{"formula": "O6Sr3V", "sg": "Cmc21", "xc": "r2SCAN", "volume [Å³ per atom]": 16.7}
{"formula": "CuSnV2", "sg": "P4/mmm", "xc": "r2SCAN", "volume [Å³ per atom]": 15.3}